Calculated properties

PBE run on lanthanum iron bismuth oxide La2FeBiO6 (R-3, no. 148) (remark: not the ground state) finished: directionally averaged hole effective mass (harmonic mean) = 0.910 m_0
PW91 run on CdZn5S3Se3 (Cm, no. 8), +3% biaxial strain in the (100) plane, other dimensions held finished: directionally averaged hole effective mass (harmonic mean) = 0.363 m_0
PBEsol run on Ba2CaTeO6 (Fm-3m), at 6 GPa (remark: doubtful) finished: directionally averaged hole effective mass (harmonic mean) = 1.387 m_0
LDA run on Si2C3 (I-4m2), -1.2% uniaxial strain along [001] (remark: doubtful) finished: directionally averaged hole effective mass (harmonic mean) = 0.638 m_0
GLLB-SC run on zirconium tin sulfide ZrSnS4, nanosheet, +1% biaxial strain in its plane finished: directionally averaged hole effective mass (harmonic mean) = 0.423 m_0
rSCAN run on magnesium oxide MgO (Fm-3m, no. 225), +1.5% uniaxial strain along [111] finished: directionally averaged hole effective mass (harmonic mean) = 0.876 m_0
LDA run on rhombohedral BaTiO3 (R3m), +1.2% biaxial strain in the (0001) plane finished: directionally averaged hole effective mass (harmonic mean) = 1.276 m_0, strain energy E_s = 3.576 meV per atom, average in-plane stress (tensile positive) = 4.137 GPa
AM05 run on CaB2SnO6 (R-3), at 12 GPa (remark: doubtful) finished: directionally averaged hole effective mass (harmonic mean) = 2.507 m_0
PBE run on NaHSeO4 (P21/c) (remark: doubtful) finished: directionally averaged hole effective mass (harmonic mean) = 7.455 m_0
PBEsol run on strontium hafnium oxide Sr3Hf2O7 (I4/mmm, no. 139), on the lattice of Sr3Ti2O7 (remark: doubtful) finished: directionally averaged hole effective mass (harmonic mean) = 1.282 m_0
AM05 run on Sr2H2ClBr (P4mm, no. 99) finished: directionally averaged hole effective mass (harmonic mean) = 0.819 m_0
LDA+U run on Pb2HfTiO6 (Imm2) finished: directionally averaged hole effective mass (harmonic mean) = 0.461 m_0
GLLB-SC run on cesium mercury chloride Cs2HgCl4 (P2_1, no. 4) (remark: doubtful) finished: directionally averaged hole effective mass (harmonic mean) = 1.698 m_0
LDA run on Ga4P3As (Amm2) finished: directionally averaged hole effective mass (harmonic mean) = 0.172 m_0
PBEsol run on tetragonal perovskite PbTiO3, -1.6% uniaxial strain along [110] finished: directionally averaged hole effective mass (harmonic mean) = 0.477 m_0, strain energy E_s = 1.081 meV per atom, longitudinal stress in uniaxial tension (+) or compression (−) = -2.013 GPa
PBE run on Sc2O3 (R-3c) (remark: doubtful) finished: directionally averaged hole effective mass (harmonic mean) = 1.535 m_0